Computed values

According to DFT (r2SCAN), a (010)-oriented surface of orthorhombic Ge1 Ni1 (space group Pmmn) (film 8.4 angstroms in thickness) (remark: doubtful: it includes the strain energy of another functional's geometry) has an E_surf of 1.2 J m⁻².
At the PBE+U level, the (100) surface of HfTiO4 (space group C2/m) (6.1 Å film) (remark: doubtful: it includes the strain energy of another functional's geometry) shows an E_surf of 1.6 J m⁻².
According to TPSS, a (0001)-oriented surface of rhombohedral Al1 Co1 O3 (space group R-3) (film 12.9 angstroms in thickness) (remark: doubtful: it includes the strain energy of another functional's geometry) has an E_surf of 1.6 J m⁻².
According to DFT-PBE, a (11-20)-oriented surface of rhombohedral C1 Ge1 Si1 Sn1 (space group R3m) (film 5.7 angstroms in thickness) has an E_surf of 1.1 J m⁻².
At the DFT-PBEsol level, a (100)-oriented surface of tetragonal Bi2 Pt1 (space group I4/mmm) (film 8.5 angstroms in thickness) shows an E_surf of 0.7 J m⁻².
According to DFT-PBE, a (11-20)-oriented surface of trigonal Al1 In1 P2 (space group P3m1) (film 4.0 angstroms in thickness) (remark: doubtful: it includes the strain energy of another functional's geometry) has an E_surf of 0.5 J m⁻².
According to PET-OMat-S (machine-learned potential), a (110)-oriented surface of tetragonal Nb1 Ru2 Ta1 (space group P4/mmm) (film 8.7 angstroms in thickness) has an E_surf of 2.3 J m⁻².
According to MACE-MPA-0 (machine-learned potential), the (010) surface of fergusonite YNbO4 (space group C2/c) (16.4 Å film) has an E_surf of 1.0 J m⁻².